First-principles data

1. Y4MgAg (space group P4/mmm, #123): DFT (LDA) E_form -0.1 eV per atom
2. Y2AuAg3 (space group P4mm, #99): DFT-r2SCAN E_form -0.5 eV per atom
3. Ge4Si3C (space group Pm, #6): MACE-MPA-0 (machine-learned potential) E_form 0.2 eV per atom
4. Pt2Te2SeS (space group Pm, #6): DFT-r2SCAN E_form -0.4 eV per atom
5. CsScS2 (space group P63/mmc): PET-OMAD-S+D3(BJ) (machine-learned potential) E_form -1.9 eV per atom
6. ZrPd2Zn (space group P63/mmc): DFT-HSE06 E_form -0.8 eV per atom
7. HfV3CN2 (space group Imm2, #44): DFT-PBEsol (remark: doubtful: two programs disagree under PBEsol) E_form -1.0 eV per atom
8. cubic perovskite BaNbO3 (space group Pm-3m): rSCAN (remark: doubtful: it includes the strain energy of another functional's geometry) E_form -3.1 eV per atom
9. ZrMoSi4C6 (space group Pmm2): MS1 E_form 0.0 eV per atom
10. CsRb2Ir3O6 (space group Cm, #8): DFT-r2SCAN E_form -1.0 eV per atom
11. Zr2AuCu (space group P4/mmm): DFT-r2SCAN E_form -0.3 eV per atom
12. Y2CoCuC (space group P4/mmm, #123): optB88-vdW E_form -0.4 eV per atom
13. PtPd2Cu (space group Cmmm, #65): DFT-r2SCAN E_form -0.1 eV per atom
14. Ti6HfAl (space group P-6m2): rev-vdW-DF2 E_form -0.1 eV per atom
15. Hg3ZnSe3Te (space group Pm, #6): PET-OMat-S (machine-learned potential) E_form -0.3 eV per atom
16. IrNiCuAl (space group F-43m, #216): DFT-HSE06 (remark: doubtful: it includes the strain energy of another functional's geometry) E_form -0.4 eV per atom